Calculated properties

Calculations on the (111) face of Cs2Si2Te5 (P213, No. 198) with r²SCAN+rVV10 (remark: may be polar) yield a surface energy of 0.2 J/m2.
Calculations on Sc2MgC4 (P2/m, No. 10) with r2SCAN meta-GGA yield a calculated band gap of 0.0 eV.
In the lab, Dy6WO12 (phase not stated) shows a formation enthalpy of -6543 kJ/mol (298 K). With r2SCAN meta-GGA, we obtain for Dy6WO12 (P21/c, No. 14) an energy of formation of -3.6 eV/atom.
With r2SCAN meta-GGA, we obtain for GaPON2 (Cm, No. 8) an energy of formation of -1.0 eV/atom.
Calculations on the (100) face of beryllium chloride (BeCl2) (I-43m, No. 217) with r2SCAN meta-GGA yield a surface energy of 0.2 J/m2.
With r2SCAN meta-GGA, we obtain for ZnSc8Hf4Zr2N15 (I4/m, No. 87) a width of the clear window above the lowest plasmon of 0.60 eV, a width of the hyperbolic range of photon energy of 0.00 eV, a chroma C* of 46, a lightness L* of 39, a redness a* of 44 and a yellowness b* of -14.
With G0W0 with spin-orbit coupling, we obtain for Zn2BeO3 (Cmc21) a calculated band gap of 4.7 eV.
With r2SCAN meta-GGA, we obtain for LiTi6N7 (R-3) a redness a* less yellowness b* of 14.
With r2SCAN meta-GGA, we obtain for Zr3Nb13 (Pm-3m, No. 221) a density of 8.16 g/cm³, a cohesive energy of 6.22 eV/atom and a states at Fermi level of 1.608 per eV per atom.
With r2SCAN meta-GGA, we obtain for the (100) face of Hg3V2O6 (P21/c, No. 14) a surface energy of 0.3 J/m2.
Calculations on W5Pd4Se (P4/mmm, No. 123) with r2SCAN meta-GGA yield a shear modulus of 82 GPa and a Young's modulus of 220 GPa.
Calculations on BaNbO2N (Pmc21, No. 26) with r2SCAN meta-GGA yield an electronic permittivity of 5.81, a lowest optical vibration at Γ of 87 cm⁻¹ and a highest vibration at Γ, with the longitudinal shift of 974 cm⁻¹.
Calculations on Sr5Ge2N6 (C2/m, No. 12) with r2SCAN meta-GGA yield a shear modulus of 36 GPa and a Young's modulus of 92 GPa.
Calculations on cinnabar mercury telluride (P3121, No. 152) (temperature: 300, bands: hse06, carriers: holes, doping: 19) with phonons at Γ and the response to a field (r²SCAN+rVV10) yield a static permittivity, as AMSET was given it of 32.7 and a polar phonon's effective energy of 9 meV.
With DFT (PBEsol), we obtain for CaGeSi4 (P-3m1, No. 164) a volume of 21 Å³/atom.
Calculations on SrPbAl4O8 (Pmn21, No. 31) with r2SCAN meta-GGA yield an energy of formation of -3.0 eV/atom.
With HSE06 with spin-orbit coupling where it matters, over all directions, we obtain for ScAlCO (R-3m, No. 166) a mean electron mass of 0.48 m_e.
With r2SCAN meta-GGA, we obtain for the (11-20) face of V2Mo6MnFe (R3m, No. 160) a work function of 4.6 eV.
With isotropic Eliashberg theory in r²SCAN, we obtain for Mg2Zn3Ga (P63/mmc) a superconducting temperature by isotropic Eliashberg theory of 0.2 K.
With G0W0@r²SCAN, we obtain for LiDy4MgHfTaO12 (P-1, No. 2) (gap: G0W0) (remark: 4f levels left out) a calculated least direct gap by G0W0, before the exciton of 6.48 eV.
Experiment gives GaAs (F-43m) a density of 5.32 g/cm³ (cubic, 298 K) and a cohesive energy of 156 kcal/mol. Calculations on zinc-blende gallium arsenide with r2SCAN meta-GGA yield a density of 5.28 g/cm³, an energy above competing phases of -454 meV/atom and a cohesive energy of 3.31 eV/atom.
With HSE06 hybrid DFT, we obtain for YSnGeSi6O (R-3m, No. 166) a calculated band gap of 0.0 eV.
Calculations on RbBaYSe3 (C2/m, No. 12) with Meep, on r²SCAN with the gap of HSE06 yield a wire-grid extinction ratio at 193 nm of 34.6 dB and a wire-grid transmittance at 193 nm of 27 %.
With r2SCAN meta-GGA, we obtain for the (105) face of SrRh2Si2 (I4/mmm, No. 139) a work function of 3.0 eV.
In the lab, ZnS (F-43m) shows a thermal conductivity of 27.2 W/(m K) (298 K, multispectral-grade CVD). With HSE06 hybrid DFT, we obtain for 4H-zinc sulfide (temperature: 300) a lattice thermal conductivity along c at 300 K by the Boltzmann equation in HSE06 of 29.26 W/(m K).
With r2SCAN meta-GGA, we obtain for the (110) face of Mg4B6O12S (I-43m, No. 217) a surface energy of 1.2 J/m2.
With perturbation theory (r²SCAN), we obtain for RbNaSn2Sb2 (P3m1) (temperature: 600, bands: hse06, carriers: electrons, doping: 19) an electronic permittivity, as AMSET was given it of 10.8.
Calculations on tetragonal zirconium oxysulfide (P4/nmm, No. 129) (gap: G0W0, wavelength: 193, thickness: 500) with r2SCAN meta-GGA yield a calculated Kane energy of the transition across the least direct gap of 0.00 eV.
Calculations on BeSeO4 (I-4) with r²SCAN+rVV10, quasi-harmonic to first order yield a mean linear thermal expansion at 300 K by r2SCAN of 11.7 10⁻⁶/K, a mean Grüneisen parameter at 300 K by r2SCAN of 0.53, a thermal pressure coefficient at 300 K by r2SCAN of 1.11 MPa/K, a thermal expansion along a at 300 K by r2SCAN of 19.1 10⁻⁶/K, a thermal expansion along b at 300 K by r2SCAN of 19.1 10⁻⁶/K and a thermal expansion along c at 300 K by r2SCAN of -3.0 10⁻⁶/K.
Calculations on the (105) face of Ta9Ir8AuGa2Ge7 (I-4m2, No. 119) with r2SCAN meta-GGA (remark: may be polar) yield a surface energy of 2.4 J/m2.
Calculations on ScTeBr (Pmmn, No. 59) with rev-vdW-DF2 yield a calculated band gap of 0.5 eV.
With r2SCAN meta-GGA, we obtain for the (10-1) surface of OsSi2S2 (P21/c) a surface energy of 1.2 J/m2.